Within rev-vdW-DF2, gaseous Gd(C13H23)3 (C13H23 has SMILES C=C(C=C([CH2-])C(C)(C)C)C(C)(C)C) (from the crystal with space group P-1, 2 formula units per primitive cell, hypothetical packing copied from the Nd analogue) is found to have a permanent dipole moment of 0.20 D and a ⟨Gd–C⟩ of 2.789 Å. gaseous Hf(C2H5)2Cl2 was studied in ωB97X-D3(BJ), where its total dipole moment equals 1.97 D.